Calculated properties

5-layer stack of MoS2 in AbA BcB AbA BcB CbC stacking, sites labeled bottom to top, uppercase for anions and lowercase for cations
functional: r²SCAN+rVV10
remark: not checked against measurements
conduction band minimum relative to the vacuum above (at K): -4.444 eV
share of the conduction band minimum on layer 1 from the bottom: 0.00 %
share of the conduction band minimum on layer 2 from the bottom: 0.00 %
share of the conduction band minimum on layer 3 from the bottom: 100 %
share of the conduction band minimum on layer 4 from the bottom: 0.00 %
share of the conduction band minimum on layer 5 from the bottom: 0.00 %